trigonal MgIr2ZnGa2 [#164] / BEEF-vdW / density of states within about 0.2 eV of the Fermi energy 0.375 states/eV per atom
L12 FePd3 / MS-PBEl / density of states within about 0.2 eV of the Fermi energy 0.706 states/eV per atom / average electron speed at the Fermi level 3.706 10⁵ m/s / DOS spin polarization near EF -43.15 % / largest local magnetic moment (spin contribution) 3.446 μB; vs lab value: ordered moment 2.73 μB (Cu3Au type, for Fe, 300 K, neutron diffraction and magnetization)
orthorhombic TaMoIrPt [#47] / GGA-PBEsol / density of states within about 0.2 eV of the Fermi energy 0.504 states/eV per atom / average electron speed at the Fermi level 6.389 10⁵ m/s / Hill-averaged shear modulus GH 167.9 GPa / Hill-averaged Young's modulus 425.9 GPa / free-carrier plasma energy averaged over all directions 6.363 eV / orientation-averaged ρλ product 8.819 10⁻¹⁶ Ω m²
CoPd3 [I4/mmm] / optB86b-vdW / density of states within about 0.2 eV of the Fermi energy 1.161 states/eV per atom / average electron speed at the Fermi level 2.880 10⁵ m/s / DOS spin polarization near EF -61.99 % / largest local magnetic moment (spin contribution) 2.048 μB; vs lab value: CoPd3 (phase not stated): ordered moment 1.92 μB (for Co, neutron diffraction)
orthorhombic Pd2B [#58], biaxial ε∥ = -3.6%, (100) plane / SCAN / density of states within about 0.2 eV of the Fermi energy 0.248 states/eV per atom
orthorhombic V2Ni [#69], biaxial ε∥ = +2%, (010) plane / GGA-PBEsol / density of states within about 0.2 eV of the Fermi energy 1.024 states/eV per atom / average electron speed at the Fermi level 3.302 10⁵ m/s / strain energy per atom 8.478 meV/atom / mean biaxial stress (tension positive) 5.253 GPa
MnAg2AuS4 [I-42m], +1% biaxial strain in the (001) plane / DFT-LDA / density of states within about 0.2 eV of the Fermi energy 0.451 states/eV per atom / DOS spin polarization near EF 63.03 % / largest local magnetic moment (spin contribution) 2.247 μB
cubic FeSc3N [#221] / r2SCAN meta-GGA / density of states within about 0.2 eV of the Fermi energy 0.649 states/eV per atom / DOS spin polarization near EF -10.50 % / largest local magnetic moment (spin contribution) 2.788 μB
rhombohedral PtAu [#166] / r2SCAN meta-GGA / density of states within about 0.2 eV of the Fermi energy 0.529 states/eV per atom / average electron speed at the Fermi level 7.015 10⁵ m/s / free-carrier plasma energy averaged over all directions 6.926 eV / in-plane Drude plasma frequency 7.242 eV / c-axis unscreened plasma energy 6.245 eV / orientation-averaged ρλ product 8.569 10⁻¹⁶ Ω m²
monoclinic WAs2 [#12], biaxial ε∥ = -1.2%, (010) plane / HSE06 hybrid DFT / density of states within about 0.2 eV of the Fermi energy 0.226 states/eV per atom / strain energy per atom 6.101 meV/atom / mean biaxial stress (tension positive) -4.851 GPa
MnCo2Al [Fm-3m], +2.4% biaxial strain in the (111) plane, other dimensions held / GGA-PBEsol / density of states within about 0.2 eV of the Fermi energy 0.589 states/eV per atom / average electron speed at the Fermi level 1.592 10⁵ m/s / DOS spin polarization near EF 73.15 % / largest local magnetic moment (spin contribution) 2.666 μB / strain energy per atom 20.21 meV/atom / mean biaxial stress (tension positive) 11.36 GPa
tetragonal Lu4Au3Li [#123] / r2SCAN meta-GGA / density of states within about 0.2 eV of the Fermi energy 0.509 states/eV per atom / Hill-averaged shear modulus GH 36.29 GPa / Hill-averaged Young's modulus 92.52 GPa / single-crystal elastic constant C11 129.0 GPa / single-crystal elastic constant C12 52.21 GPa / single-crystal elastic constant C13 43.33 GPa
B1 CdSe / AM05 / density of states within about 0.2 eV of the Fermi energy 0.310 states/eV per atom / average electron speed at the Fermi level 4.130 10⁵ m/s
orthorhombic AuPd [#59], constrained to the AuCu lattice / vdW-DF3-opt1 / density of states within about 0.2 eV of the Fermi energy 0.777 states/eV per atom / average electron speed at the Fermi level 4.006 10⁵ m/s
Zn2LaInSi [I4mm], on the lattice of Mg2LaInSi / TASK / density of states within about 0.2 eV of the Fermi energy 0.534 states/eV per atom
orthorhombic Sr2Mg2PdPtSi4 [#21], biaxial ε∥ = +0.75%, (100) plane / DFT-LDA / density of states within about 0.2 eV of the Fermi energy 0.313 states/eV per atom / strain energy per atom 1.192 meV/atom / mean biaxial stress (tension positive) 1.420 GPa
MnNi5 [Cmmm], +1.12% shear strain between [100] and [010] / r2SCAN+rVV10 / density of states within about 0.2 eV of the Fermi energy 0.656 states/eV per atom / DOS spin polarization near EF -54.98 % / largest local magnetic moment (spin contribution) 3.589 μB / strain energy per atom 0.648 meV/atom / τ 1.688 GPa
tetragonal PtIr2CuAl4 [#99] / PBEsol+SOC / density of states within about 0.2 eV of the Fermi energy 0.288 states/eV per atom
orthorhombic Cu2Ti [#63] / GGA-PBEsol / density of states within about 0.2 eV of the Fermi energy 0.550 states/eV per atom
V6GeAs [Pm-3] / rVV10 / density of states within about 0.2 eV of the Fermi energy 1.151 states/eV per atom
Nb6Cr [C2/m], -1% uniaxial strain along [100] / HSE12s / density of states within about 0.2 eV of the Fermi energy 0.914 states/eV per atom / strain energy per atom 0.841 meV/atom / axial stress under uniaxial loading (tensile positive) -1.413 GPa
orthorhombic CuIr3 [#65] / HSEsol+SOC / density of states within about 0.2 eV of the Fermi energy 0.832 states/eV per atom / average electron speed at the Fermi level 4.020 10⁵ m/s
Ag3InCu2Sn2 [Amm2], on the lattice of Ag3AuCu2Sn2 / HSE06 hybrid DFT (remark: doubtful: differences from other cells or methods may come from unequal k-meshes, smearings or other settings) / density of states within about 0.2 eV of the Fermi energy 0.250 states/eV per atom
orthorhombic ScZrIr2 [#65] / r2SCAN+SOC / density of states within about 0.2 eV of the Fermi energy 0.479 states/eV per atom / average electron speed at the Fermi level 5.317 10⁵ m/s
Zr2CO [Pmma] / HSE06 hybrid DFT / density of states within about 0.2 eV of the Fermi energy 0.208 states/eV per atom
MoSi2-type Au2Al, biaxial ε∥ = +0.5%, (001) plane / HSE06 hybrid DFT / density of states within about 0.2 eV of the Fermi energy 0.212 states/eV per atom / average electron speed at the Fermi level 12.96 10⁵ m/s / strain energy per atom 0.486 meV/atom / mean biaxial stress (tension positive) 0.852 GPa
rhombohedral Hf2CrMn3 [#166], +0.75% uniaxial deformation along [1-100] / GGA-PBEsol / density of states within about 0.2 eV of the Fermi energy 0.955 states/eV per atom / DOS spin polarization near EF 34.07 % / largest local magnetic moment (spin contribution) 0.973 μB / strain energy per atom 0.430 meV/atom / axial stress under uniaxial loading (tensile positive) 1.386 GPa
cubic MgLu2Ag [#225] / r2SCAN+SOC / density of states within about 0.2 eV of the Fermi energy 0.700 states/eV per atom / average electron speed at the Fermi level 4.735 10⁵ m/s
antiperovskite La3InO [Pm-3m], at 0.5 GPa / GGA-PBEsol / density of states within about 0.2 eV of the Fermi energy 0.617 states/eV per atom
rhombohedral Au2Pd2SnSb [#160] / rev-vdW-DF2 / density of states within about 0.2 eV of the Fermi energy 0.404 states/eV per atom
hexagonal CaPdAs [#187] / DFT-LDA / density of states within about 0.2 eV of the Fermi energy 0.457 states/eV per atom / average electron speed at the Fermi level 6.130 10⁵ m/s
TaVGa [Imma], -0.5% biaxial strain in the (100) plane / HSE12s / density of states within about 0.2 eV of the Fermi energy 0.505 states/eV per atom / strain energy per atom 0.935 meV/atom / mean biaxial stress (tension positive) -2.036 GPa